Computed values

Crystal & Symmetry & System & Method & Remark & Result \\
\hline
Si-I & - & Pt–B defect pair (Pt_Si–B_Si), net spin 1 μB at charge 0 and 0 μB at charge -1 & HSE06 hybrid DFT & - & acceptor ionization energy (0/-) 0.71 eV; (0/-) thermodynamic transition level below the conduction band edge 0.43 eV \\
C & Fd-3m & Ag on C's site, net spin 3 μB at charge 0 and 2 μB at charge -1 & HSE06 hybrid DFT & the spin is unsure & acceptor ionization energy (0/-) 3.34 eV; (0/-) thermodynamic transition level below the conduction band edge 1.96 eV \\
ZnGaInO₄ & #10 & vacancy–Al defect pair (V_Zn–Al_Ga), with its cations ordered, net spin 1 μB at charge -1 and 0 μB at charge -2 & HSE06 hybrid DFT & one charge is never the lowest (negative U) & (-/2-) thermodynamic transition level above the valence band edge 1.13 eV; (-/2-) thermodynamic transition level below the conduction band edge 1.89 eV \\
an extra Ca atom in borosilicate glass with four B to 15 Si & - & mean over cells' lowest sites & HSE06 on r2SCAN geometries & not checked against measurements; the glass is a bond-switching model & (2+/0) thermodynamic transition level above the valence band edge 4.45 eV \\
hexagonal La₂O₃ & #164 & vacancy–F defect pair (V_O–F_O), in its lowest form at each charge & DD-r2SCAN & the spin is unsure; not checked against measurements & (2-/3-) thermodynamic transition level above the valence band edge 5.68 eV; pressure coefficient of the energy separation from the VBM up to the (-2/-3) level 25 meV/GPa; pressure coefficient of the depth of the (-2/-3) charge transition level below the conduction band edge -22 meV/GPa \\
β-Si₃N₄ & - & C–C defect pair (C_Si–C_Si), net spin 0 μB at charge -2 and 1 μB at charge -3, in a metastable form at charge -2 & DD-r2SCAN & it has rearranged away from the named sites; one charge is never the lowest (negative U) & (2-/3-) thermodynamic transition level above the valence band edge 3.70 eV; (2-/3-) thermodynamic transition level below the conduction band edge 3.25 eV \\
corundum (Al₂O₃) & - & vanadium replacing Al, net spin 1 μB at charge +1 and 2 μB at charge 0 & r2SCAN meta-GGA & this method missed its lab check & (+/0) thermodynamic transition level above the valence band edge 2.24 eV; donor ionization energy (+/0) 4.91 eV \\
orthorhombic Sb₂Se₃ & - & W in an interstitial position (Wᵢ) & HSE06 hybrid DFT & a lower state may be missing; spin-orbit coupling matters here, and is left out; less sure for a partly filled d or f shell; this method missed its lab check & (5+/3+) thermodynamic transition level above the valence band edge 0.55 eV; (5+/3+) thermodynamic transition level below the conduction band edge 0.89 eV \\
monoclinic HfO₂ & #14 & oxygen–hafnium divacancy (V_O–V_Hf), on the O site with 3 Hf neighbours at a mean 2.08 Å, net spin 0 μB at charge -2 and 1 μB at charge -3, in a metastable form at charge -3 & HSE06 hybrid DFT & - & (2-/3-) thermodynamic transition level above the valence band edge 5.26 eV; (2-/3-) thermodynamic transition level below the conduction band edge 0.46 eV \\
wurtzite AlN & - & N–Ga defect pair (Nᵢ–Ga_Al), in its lowest form at each charge & DD-r2SCAN & not checked against measurements & (2+/+) thermodynamic transition level above the valence band edge 0.95 eV; pressure coefficient of the energy separation from the VBM up to the (+2/+1) level -5 meV/GPa; pressure coefficient of the depth of the (+2/+1) charge transition level below the conduction band edge 49 meV/GPa \\
4H-SiC & - & Mg–Mg defect pair (Mg_Si–Mg_Si), on the hexagonal site of Si and the quasi-cubic site of Si, net spin 5 μB at charge +1 and 4 μB at charge 0, in a metastable form at charge 0 & HISS & the spin is unsure; this method missed its lab check & (+/0) thermodynamic transition level above the valence band edge 0.46 eV; donor ionization energy (+/0) 3.22 eV \\
AlSb & F-43m & Ba on Al's site & HSE06 hybrid DFT & not converged with the cell's size; spin-orbit coupling matters here, and is left out; not checked against measurements & (+/0) thermodynamic transition level above the valence band edge 0.36 eV; donor ionization energy (+/0) 1.40 eV \\
zinc-blende GaSb & F-43m & O on Sb's site, net spin 1 μB at charge 0 and 0 μB at charge -1, in a metastable form at charge -1 & r2SCAN meta-GGA & one charge is never the lowest (negative U); this method missed its lab check & acceptor ionization energy (0/-) 0.33 eV; (0/-) thermodynamic transition level below the conduction band edge 0.09 eV \\
rutile SnO₂ & #136 & Os replacing Sn (Os_Sn), net spin 0 μB at charge +2 and 1 μB at charge +1, in a metastable form at charge +1 & HISS & a lower electronic state was found; this method missed its lab check & (2+/+) thermodynamic transition level above the valence band edge 1.44 eV; (2+/+) thermodynamic transition level below the conduction band edge 2.61 eV \\
wurtzite GaN & - & Li–Ge defect pair (Li_Ga–Ge_Ga), in its lowest form at each charge & HSEsol & its two charges lie on unlike sites or axes; not checked against measurements & (+/0) thermodynamic transition level above the valence band edge 0.21 eV; pressure coefficient of the energy separation from the VBM up to the (+1/0) level -8 meV/GPa; pressure coefficient of the depth of the (+1/0) charge transition level below the conduction band edge 45 meV/GPa \\
cubic Sc₂O₃ & #206 & vacancy–Zr defect pair (V_O–Zr_Sc), in its lowest form at each charge & r2SCAN meta-GGA & not checked against measurements & acceptor ionization energy (0/-) 4.43 eV; pressure coefficient of the energy separation from the VBM up to the (0/-1) level 12 meV/GPa; pressure coefficient of the depth of the (0/-1) charge transition level below the conduction band edge -4 meV/GPa \\